Cu (Fm-3m), substitutional Zr-F pair (both on Cu sites), 2.05 Å pair in a 108-site cell, parent sites 2.53 Å apart, 4 host atoms common to both first shells by r²SCAN => closest F-Cu contact 2.52 Å, distance of the fluorine atom from its nominal lattice position 0.22 Å